| Crystal | Space group | Functional | ΔE relative to P42/mcm [meV atom⁻¹] |
|---|---|---|---|
| Y2O3 | Pccn | DFT-r2SCAN | -179.0 |